At the r2SCAN level, Be substituting for Al (BeAl) in α-aluminum(III) oxide [R-3c] (in its lowest form at each charge) (remark: not checked against measurements) shows a (+/0) level relative to the valence band maximum of 0.21 eV, a pressure coefficient of ε(+1/0) − E_V of -7 meV/GPa and a rate of change with pressure of E_C − E_T for the (+1/0) level of 56 meV/GPa. According to HSE06 on r²SCAN geometries, Si migration by the vacancy mechanism in Ta2C [P-3m1] (on Ta's site, paired with a vacancy of Ta) (remark: not checked against measurements; a hybrid on so coarse a k-mesh is unreliable in a metal; activation energies built on it missed their lab check) has a barrier to migration parallel to the (001) plane of 3.93 eV and a highest saddle-point energy for solute jumps, relative to the most stable solute–vacancy pair of 3.93 eV. According to r²SCAN+rVV10 with spin–orbit coupling, the Cu interstitial embedded within the layer of free-standing monolayer InSe (remark: a shallow level, mostly set by the cell's size; depends on the cell's size; the same atoms are lower as another defect; such values missed their lab check) has a (+/0) level relative to the valence band maximum of 1.66 eV, a (+/0) level's depth below the conduction band minimum of 0.39 eV and an ε(+1/0) vs. vacuum of -4.58 eV. At the r2SCAN level, an In atom (bonded to 5 O; 3.78 Å from the defect) at an O vacancy (charge +2; the missing O was bonded to 3 In; nearest metals In at 2.1 Å, In at 2.2 Å, In at 2.6 Å, In at 2.7 Å and Zn at 3.6 Å) in amorphous In-Ga-Zn oxide (In:Ga:Zn = 3:1:2) (remark: such values missed their lab check, which had only other elements; a learned potential made the glass; the sign means little, as η is near 1) shows a ¹¹⁵In C_Q of -83 MHz and an EFG asymmetry parameter η of 0.96. According to optB88-vdW//r²SCAN+rVV10, dimethylbis(methylcyclopentadienyl)hafnium adsorbed on a-Si3N4 surface bearing 4.3 NH2 groups and 4.3 NH groups per nm² (2.33 nm² cell) (remark: not checked against measurements; one patch of a glass that a learned potential made; the slab has a lower form) has an energy of molecular adsorption, with negative values meaning bound of -1.00 eV. According to r²SCAN+rVV10, Bi4/W(110) (lowest flat-lying form) has a minimum intra-cluster Bi-Bi bond length of 3.24 Å, a nearest-neighbor distance to a surface W atom of 2.76 Å, a net Bader charge of the cluster of -0.48 e, a Hirshfeld-partitioned net spin moment on the supported cluster of 0.0 μ_B and an adhesion energy of the cluster to the support, without cluster relaxation energy (positive = attractive) of 13.16 eV. At the ωB97M-V//ωB97X-D3(BJ) level, the gas-phase dissociation HfCp(OH)3⁻ → Hf(OH)3 + Cp⁻ (remark: not checked against measurements; the ion is at best metastable) shows a fragmentation energy at 0 K of 1.60 eV. According to HSE06, an O atom (bonded to 2 Hf at 2.01 to 2.04 Å and 1 Zn at 2.08 Å; 4.9 Å from the defect's centre; 1.4 Å into the amorphous HfO2 from the interface) at an O vacancy (charge 0; 4.4 Å into the amorphous HfO2 from the interface) in a stack of amorphous HfO2 on amorphous In3GaZn2O8 (remark: one small model of the interface) has an IAO-derived net atomic charge q(O) in the ground state of -0.89 e. At the r2SCAN level, wurtzite Al0.67Sc0.33N with 16.7% Ga on the cation sublattice ((0001) film at -3% biaxial strain, one quasi-random Al24Sc16Ga8N48 cell) (remark: the same calculation in r2SCAN+rVV10 missed its lab check) shows an ε∞ (E ⊥ c) of 5.11 and a high-frequency dielectric constant parallel to the c axis of 5.31. At the HSE06 level, P21/c Hf0.5Zr0.5O2 with 6.25% of the cations replaced by Ce (stress-free, one quasi-random Hf15Zr15Ce2O64 cell) (remark: not checked against measurements) shows a calculated band-gap energy (counting any defect levels) of 4.2 eV. At the harmonic transition-state theory on RPBE//rev-vdW-DF2 level, cleavage of SiH3CH2CHCH2* into CH2CHCH2* and SiH3* on IrSi(011) terminated by Si (axis convention b < a < c) (remark: it probably has a faster way to split) shows a log10(k_rev/s⁻¹) at 300 °C, per site at unit coverages of -9.7 and a log10 of the reactive sticking coefficient at 300 °C of -17.3. According to r²SCAN-D4//PBE0-D3(BJ), the gas-phase reaction HfCl4(AsH3) → HfCl4 + AsH3 (remark: not checked against measurements) has an enthalpy of bond dissociation at 298 K of 24.5 kJ mol⁻¹. According to harmonic transition-state theory on rev-vdW-DF2, the decomposition of adsorbed Ni(CH3CH(CH3)NCHCNCH(CH3)CH3) to an adsorbed Ni atom and adsorbed CH3CH(CH3)NCHCNCH(CH3)CH3 on the Si-terminated (111) surface of NiSi2 (remark: this method missed its lab check on barriers; no saddle, as the path falls straight to the products) has a log10(k_1/s⁻¹), forward step, T = 200 °C of 6.9, a log10(k_1/s⁻¹), forward step, T = 300 °C of 7.8, a log10(k_1/s⁻¹), forward step, T = 400 °C of 8.4 and a log10(k_rev/s⁻¹) at 300 °C, per site at unit coverages of 5.8. According to DD-r²SCAN, Al on Ga's site next to a vacancy of O in InGaZnO4 [P2/m] (with its cations ordered, on the O site with 1 Ga + 3 In neighbours at a mean 2.15 Å, net spin 0 μB at charge +2 and 1 μB at charge +1) (remark: one charge is never the lowest (negative U); the pair isn't bound at some charges) has a configuration coordinate displacement ΔQ for the +2/+1 transition of 3.65 amu^½ Å and a largest atomic displacement between the +2 and +1 charge states of 0.18 Å. At the transition-state theory on optB88-vdW//r²SCAN+rVV10 (no better than guessing on published processes) level, the initial uptake of HfCl4 after the inhibitor butylphosphonic acid (100 Pa; a full layer wherever it stays) on pristine Cu(111) compared to a-TiO2 with a surface OH density of 4.1 per nm² (precursor at 10 Pa) (remark: r2SCAN+rVV10 missed its lab check on sticking probabilities; first steps on ideal surfaces, not a film's selectivity; one patch of a glass that a learned potential made; the limits are for a further step that takes 1 s or no time; this approach missed its lab check on selectivity; uptake on Cu(111) is rough; uptake on TiO2 may be too high) shows a lower limit of log10 of the uptake-rate ratio Cu(111)/TiO2 at 150 °C of -17.3, a lower limit of log10 of the uptake-rate ratio Cu(111)/TiO2 at 250 °C of -17.3, a lower limit of log10 of the uptake-rate ratio Cu(111)/TiO2 at 350 °C of -17.2, an upper limit of the common logarithm of the uptake rate on Cu(111) divided by that on TiO2, 150 °C of -11.5, an upper limit of the common logarithm of the uptake rate on Cu(111) divided by that on TiO2, 250 °C of -10.0 and an upper limit of the common logarithm of the uptake rate on Cu(111) divided by that on TiO2, 350 °C of -9.0. According to r²SCAN+rVV10, a vacuum-separated HfO2 (011) slab containing 4 cation layers and constructed from the monoclinic structure (space group P21/c) (bare) (remark: this method missed its lab check) has an interlayer relaxation between cation layers 1 and 2 relative to the bulk (numbered from the surface, averaged over both faces) of -21.9 % and an interlayer relaxation between cation layers 2 and 3 relative to the bulk (numbered from the surface, averaged over both faces) of 12.6 %.